Calculated properties

formula & symmetry & method & result \\
\hline
AlGaAsSb & Cc & MACE-MPA-0 (machine-learned potential) & volume per atom 26.5 Å3/atom \\
lanthanum indium fluoride LaInF$_6$ & Fm$\bar{3}$m & DFT-PBEsol & static relative permittivity 6.2 \\